Calculated properties

## (101) surface of α-cristobalite SiO2 with 4.9 Q³ silanols/nm², band of the rock of SiH2 bonded to I and O (mixed with the twist of SiH2 bonded to I and O; skeletal bend at SiH2 bonded to I and O; one mode per cell) at the reacting site after the step O-H* + SiH2I2 → O-SiH2I* + HI, 1.6 nm² cell
rev-vdW-DF2 results
remark: not checked against measurements; the product may have lower forms
infrared intensity per cell for polarization perpendicular to the surface: 2.5 km/mol

## otherwise hydrogen-terminated Si(110) surface, band of the umbrella of SiH3 bonded to Ge (one mode per cell) at the reacting site before the step SiH3* → SiH* + H2(g) (at two bonded surface atoms (Ge-SiH3 and Ge-H)), 1.3 nm² cell
DFT-PBEsol results
remark: not checked against measurements
infrared intensity per cell for polarization perpendicular to the surface: 92 km/mol

## β-Si3N4(0001) (NH2: 6.0 nm⁻², NH: 6.0 nm⁻²), band of the bend of NH bonded to two Si (the 3rd highest in wavenumber of 3 such; one mode per cell) at the reacting site after the step N-H* + SiMe3Cl → N-SiMe2Cl* + CH4, 1.5 nm² cell
DFT-PBEsol results
remark: not checked against measurements; the product may have lower forms
infrared intensity per cell for polarization perpendicular to the surface: 0.5 km/mol